With optB88-vdW, we obtain for substitutional Na on the Ti site (Na_Ti) in alpha-TiAu (1/16 substitution) (remark: doubtful: it includes the strain energy of another functional's geometry) a substitution energy E_sub of 2.34 eV.